First-principles data

Bi2S3O12 (#14) | DFT (r2SCAN) | energy above hull 20 meV/atom | cohesive energy 4.24 eV/atom | density 4.58 g/cm³ | formation energy with spin-orbit coupling -1.381 eV/atom [experiment: Bi2S3O12 (phase not stated): density 5.08 g/cm³, formation enthalpy -2544.3 kJ/mol (298 K)]
La-Cu-Zn compound La3Cu4Zn7 (#12) | DFT (r2SCAN) | formation energy -0.28 eV per atom
CsBaPaS4 (I4mm) | r2SCAN+rVV10 | volume 32.0 Å³ per atom
Nb4InSnC2 (niobium indium tin carbide) (#187) | DFT (r2SCAN) | bulk modulus 170 GPa
CaNbIr2Al (I-4m2) | DFT (r2SCAN) | states at Fermi level with spin-orbit coupling 0.64 per eV per atom | cohesive energy with spin-orbit coupling 5.67 eV/atom
CaPt2Ge2 (calcium platinum germanide) (#12) | DFT (r2SCAN) | nearest neighbours (Pt–Ge) 2.50 Å | nearest neighbours (Ca–Ge) 3.05 Å
NH4F-III | r2SCAN+rVV10 shifted to the HSE06 gap | refractive index at long wavelengths 1.52 | electronic permittivity 2.31 | refractive index at 589 nm 1.53 | Abbe number 100 | onset of direct absorption at 1 per μm 8.93 eV | theoretical onset above band gap 0.00 eV [experiment: NH4F (solid, P63mc): refractive index 1.315 (at 589 nm, hexagonal)]
Rb3LuSb2O6 (P-3m1) | r2SCAN shifted to the HSE06 gap | refractive index at 589 nm (across c) 1.95 | refractive index at 589 nm (along c) 1.86